First-principles data

a rhombohedral Ni3Si4(01-18) slab (R-3m) (nonmagnetic calculation) was studied in r2SCAN meta-GGA, where its surface energy equals 1.56 J/m2. KNaSiF6 (Pnma) was studied in HSE06 hybrid DFT, where its computed band gap equals 9.77 eV. a hexagonal Hf6RuPb2(10-10) slab (P-62m) was studied in r2SCAN meta-GGA, where its work function equals 4.10 eV. The (10-10) surface of Zr9Mo4B (P63/mmc) was studied in RPBE, where its adsorption energy of N by RPBE equals -2.80 eV. monoclinic SrLaCl5 (C2/c) was studied in r2SCAN meta-GGA, where its density equals 3.63 g/cm³, its energy above competing phases equals 46 meV/atom and its cohesive energy equals 4.52 eV/atom. rhombohedral ErNb2Fe9 (R-3m) was studied in r2SCAN meta-GGA, where its formation energy equals -0.03 eV/atom. Within r2SCAN+rVV10, orthorhombic Sr2La2O5 (Cmcm) is found to have a hole self-trapping energy of 0.577 eV and a depth of the self-trapped hole's level of 1.69 eV. rhombohedral Sr2PdZn (R3m) was studied in r2SCAN meta-GGA, where its volume equals 33.4 Å³/atom. Within r2SCAN+U, triclinic MgMnB2O5 (P-1) is found to have a volume of 9.9 Å³/atom. A N interstitial defect in tetragonal Cu4Si (I4/m) was studied in r2SCAN meta-GGA, where its binding energy of one added N atom equals -1.59 eV, its volume that one added N atom takes up equals 10.6 Å³ and its change of the cell's net moment with one N atom added equals 0.00 μB. The (10-10) surface of Ta2V3Si (P63/mmc) was studied in r2SCAN meta-GGA, where its surface energy equals 2.64 J/m2. monoclinic TaMo2O8 (Cm) was studied in r2SCAN+U, where its density equals 4.71 g/cm³ and its energy above competing phases equals 44 meV/atom. orthorhombic CrSI (Pmmn) was studied in r2SCAN+rVV10, where its computed excess of a free layer's least direct gap over its band gap equals 0.11 eV, its depth of a free layer's highest filled level below the vacuum's equals 6.01 eV, its step in the vacuum level across a free layer equals 0.00 eV, its computed excess of a free layer's band gap over the crystal's equals 0.21 eV and its net moment of a free layer equals 34.5 μB per nm². Within derived from HSE06, and from the study of doping limits (r2SCAN, against HSE06's band edges), orthorhombic Cu2CdSnTe2S2 (Fmm2) is found to have a span between the two doping limits of 0.52 eV. tetragonal Cu3SbSe4 (I-42m) was studied in r2SCAN meta-GGA, where its shear modulus equals 24 GPa and its Young's modulus equals 63 GPa. As measured, Cu3SbSe4 (I-42m) has a shear modulus of 19 GPa (298 K) and a Young's modulus of 53 GPa (298 K). Within r2SCAN meta-GGA, hexagonal YPt5 (P6/mmm) is found to have a density of 16.33 g/cm³, an energy above competing phases of -20 meV/atom, a cohesive energy of 6.16 eV/atom and a states at Fermi level of 0.66 per eV per atom.